Simulation summary

Crystal & Case & Theory & Remark & Al 2p BE (vs. E_F, calibrated to one measured line) [eV] \\
\hline
amorphous Al2O3 between Mo(110) electrodes with 6.2 more O per nm² & Al atom (bonded to 5 O at 1.79 to 2.01 Å and 1 Cl at 2.49 Å; bonded to the added Cl; 3.5 Å into the amorphous Al2O3 from the electrode's outer plane) at interstitial Cl (2.2 Å into the amorphous Al2O3 from the electrode's outer plane) in a stack & PBEsol ΔSCF on r2SCAN geometries & atoms' shifts narrowly missed their lab check; one small model of the interface; the stack has a lower, rebuilt form; includes a wider rearrangement of the stack; the oxide's binding energies are probably too high & 75.31 \\
W(110)/amorphous HfO2/W(110) with an excess of 6.2 O atoms nm⁻² & added Al atom (bonded to 1 O at 1.82 Å and 7 W at 2.65 to 3.05 Å; in the electrode's outer plane) at Al on W's site (in the electrode's outer plane) in a stack & LAK ΔSCF on r2SCAN geometries & atoms' shifts narrowly missed their lab check; one small model of the interface; the stack has a lower, rebuilt form; the oxide's binding energies are probably too high & 72.78 \\
monoclinic HfO2(001) between Ti3AlC(001) electrodes & Al atom (bonded to 1 O at 1.86 Å and 6 Ti at 2.73 to 3.18 Å; 2.8 Å from the defect's centre; in the electrode's outer plane) at Si on Ti's site (in the electrode's outer plane) in a stack & r2SCAN ΔSCF & atoms' shifts narrowly missed their lab check; one small model of the interface; atoms move off their sites; the stack's own moments are left out & 73.05 \\